DFT results

Calculations on Cu3Au-type PaIr3 with PBEsol yield a phonon-limited resistivity along the most conductive direction at 300 K of 5.86 uOhm cm, a ρ_max/ρ_min over crystal directions of 1.00, a Ziman resistivity ρ_e-ph at T = 77 K of 1.00 uOhm cm, a temperature coefficient of resistivity (TCR) due to electron-phonon scattering at 300 K of 0.35 % per K, a Drude relaxation time at 300 K of 24.8 fs and a PBEsol plasma energy of 5.80 eV.

Calculations on La2 Mg1 Si2 Te2 (space group P-3m1) with PBEsol yield a phonon-limited resistivity along the most conductive direction at 300 K of 21.60 uOhm cm, a ρ_max/ρ_min over crystal directions of 18.11, a Ziman resistivity ρ_e-ph at T = 77 K of 3.75 uOhm cm, a temperature coefficient of resistivity (TCR) due to electron-phonon scattering at 300 K of 0.395 % per K, a Drude relaxation time at 300 K of 12.9 fs and a PBEsol plasma energy of 3.47 eV.

With PBEsol, we obtain for H2 Ir1 Y2 (space group I4/mmm) a phonon-limited resistivity along the most conductive direction at 300 K of 7.31 uOhm cm, a ρ_max/ρ_min over crystal directions of 2.19, a Ziman resistivity ρ_e-ph at T = 77 K of 1.52 uOhm cm, a temperature coefficient of resistivity (TCR) due to electron-phonon scattering at 300 K of 0.382 % per K, a Drude relaxation time at 300 K of 25.0 fs and a PBEsol plasma energy of 4.69 eV.

With PBEsol, we obtain for ZrRuSb (space group F-43m) a phonon-limited resistivity along the most conductive direction at 300 K of 55.83 uOhm cm, a ρ_max/ρ_min over crystal directions of 1.00, a Ziman resistivity ρ_e-ph at T = 77 K of 9.16 uOhm cm, a temperature coefficient of resistivity (TCR) due to electron-phonon scattering at 300 K of 0.36 % per K, a Drude relaxation time at 300 K of 5.3 fs and a PBEsol plasma energy of 4.08 eV.